Simulation summary

Compound; Symmetry; Theory; Remark; Energy of mixing from AgAlS2 and AuAlS2 in the I-42d structure [meV/atom]
Al2AuAgS4; I-4, tetragonal; rSCAN; doubtful: the cell and its end members may not have kept one structure; -0.733